Calculated properties

Task: estimate the PBEsol result for Ti substituting for Hf at the (110) twin boundary in monoclinic HfO2 (charge 0, one solute atom per 1.15 nm²) (remark: not checked against measurements; the cut leaves faces that lie above the crystal's plain ones).
Answer: Rice-Wang strengthening energy per solute atom (positive = strengthening, negative = embrittling), solute left at its as-cleaved site -0.30 eV

Q: What does r²SCAN give for N at the symmetric Σ7 [-111] tilt grain boundary on the (321) plane in bcc W (one solute atom per 0.94 nm²) (remark: only its sign was checked against measurements)?
A: The Rice-Wang change in cleavage work per impurity atom (negative when embrittling), impurity at its minimum-energy site on either cleaved surface is -1.22 eV and the work of separation with solute minus that without, per area (solute at the most stable site of either fracture surface) is -0.21 J/m2.

Q: What does r²SCAN give for Mn substituting for Ru at the coincidence interface of RuAl(110) with Ta-terminated WC-type TaN(0001) (one solute atom per 1.51 nm², matched at 6:10 surface cells, rotated by 24.7°, TaN strained by 1.6% and -0.5%) (remark: this method missed its lab check; an idealized interface, with no sites tried inside the TaN; the host has moments that may be an artifact; the conductor would break within itself first)?
A: The change in Griffith work of interfacial separation per solute atom (Rice-Wang, negative if embrittling), solute on the RuAl fracture surface is -0.66 eV and the ΔW_sep (solute on the RuAl fracture surface) is -0.07 J/m2.

Task: estimate the PBEsol result for Cu at the coincidence interface of W(001) with TiN(001) (one solute atom per 0.80 nm², matched at 8:9 surface cells, rotated by 45°, TiN strained by -0.2% and -0.2%) (remark: the same calculation in r2SCAN missed its lab check; an idealized interface, with no sites tried inside the TiN).
Answer: change in Griffith work of interfacial separation per solute atom (Rice-Wang, negative if embrittling), solute on the TiN fracture surface 3.20 eV

Q: What does PBEsol give for palladium at the coincidence-lattice interface of ruthenium (0001) with the titanium-terminated (111) face of TiN (one solute atom per 1.01 nm², matched at 16:13 surface cells, rotated by 13.9°, TiN strained by 0.3% and 0.3%) (remark: the same calculation in r2SCAN missed its lab check; an idealized interface, with no sites tried inside the TiN; the conductor would break within itself first)?
A: The change in Griffith work of interfacial separation per solute atom (Rice-Wang, negative if embrittling), solute on the TiN fracture surface is -0.47 eV.

Q: What does RPBE give for Co at the coincidence interface of Ir(111) with O-terminated α-quartz SiO2(0001) (one solute atom per 0.83 nm², matched at 13:4 surface cells, rotated by 13.9°, SiO2 strained by -0.4% and -0.4%) (remark: the same calculation in r2SCAN missed its lab check; an idealized interface, with no sites tried inside the SiO2; the partner has distorted; the fracture surfaces are metastable; the bare oxygen-rich face may have a lower form)?
A: The Rice-Wang embrittlement energy per solute atom, signed negative for embrittlers and positive for cohesion enhancers, solute ending up on the Ir fracture surface is -0.05 eV.

Task: estimate the r²SCAN result for N at the Rh/SiO2 coincidence phase boundary, (111) plane of Rh against the O-terminated (0001) plane of α-quartz SiO2 (one solute atom per 0.81 nm², matched at 13:4 surface cells, rotated by 13.9°, SiO2 strained by -1.5% and -1.5%) (remark: this method missed its lab check; an idealized interface, with no sites tried inside the SiO2; the host has moments that may be an artifact; the fracture surfaces are metastable; the bare oxygen-rich face may have a lower form).
Answer: Rice-Wang embrittlement energy per solute atom, signed negative for embrittlers and positive for cohesion enhancers, solute ending up on the Rh fracture surface -1.11 eV and work of separation with solute minus that without, per area (solute on the Rh side of the fracture) -0.22 J/m2

Task: estimate the r²SCAN result for interstitial F at the metastable form of the coincidence interface of tetragonal MoSi2(110) with O-terminated α-quartz SiO2(0001) (one solute atom per 1.59 nm², matched at 9:7 surface cells, rotated by 19°, SiO2 strained by 4.4% and 4%) (remark: this method missed its lab check; an idealized interface, with no sites tried inside the SiO2; the partner has distorted; the clean interface may be only metastable; the host has moments that may be an artifact; the conductor would break within itself first; the fracture surfaces are metastable; the bare oxygen-rich face may have a lower form).
Answer: change in Griffith work of interfacial separation per solute atom (Rice-Wang, negative if embrittling), solute on the MoSi2 fracture surface -0.15 eV and ΔW_sep (solute on the MoSi2 fracture surface) -0.02 J/m2